Simulation summary

r2SCAN+rVV10 gives a neutral Se-on-Pt antisite in a sheet of MnPt2Se6 (27-atom cell) a CBM depth below vacuum of 4.94 eV. DD-r2SCANH predicts that Al$_2$Na$_2$SSe$_3$ (space group C2) has a calculated widest gap in the density of states around E$_F$ of 4.911 eV and a calculated E$_{gap}$ (HOMO-LUMO) of 4.911 eV. DFT (r2SCAN) predicts that a (010)-oriented HfSr$_2$Te$_4$ surface (space group Pbam) (19.7 Å thick) has a CBM depth below vacuum of 3.60 eV. DFT-PBEsol predicts that a neutral Al-on-Ta antisite defect (Al$_{Ta}$) in AlCoTaLi (space group F$\bar{4}$3m) (32 atoms per supercell, pure elements as reference) has a formation energy of 0.68 eV. DFT-PBEsol predicts that CoFeMn$_2$ (space group I$\bar{4}$m2) (remark: doubtful) has a near-Fermi-level density of states (DOS, window half-width ≈ 0.4 eV) of 1.121 states/eV per atom, a near-E$_F$ spin polarization of 7.33 % and a highest spin moment of any atom of 1.736 μ_B. r2SCAN+rVV10 gives Mn$_2$CuCrO$_4$F$_4$ (space group Immm) a D$_{calc}$ of 4.796 g/cc, a nearest-neighbor distance averaged over all atoms of 1.900 angstrom, a cell length a of 5.985 angstrom, a unit-cell edge length b of 6.074 angstrom, a length of lattice vector c of 6.961 angstrom and a mean bond length at the Cu site for 4-fold coordination of 1.927 angstrom. hybrid DFT (HSE06) predicts that a neutral In-on-Pt antisite defect (In$_{Pt}$) (next to 1 Hf, 3 In, 4 Pt and 3 Sc) in In$_2$Pt$_4$HfSc (space group P$\bar{6}$m2) (32 atoms per supercell, pure elements as reference) (remark: doubtful: it includes the strain energy of another functional's geometry) has a formation energy of 1.05 eV. HISS gives Zn$_6$Ag$_2$Mg (space group C2/m) a near-Fermi-level density of states (DOS, window half-width ≈ 0.4 eV) of 0.209 states/eV per atom.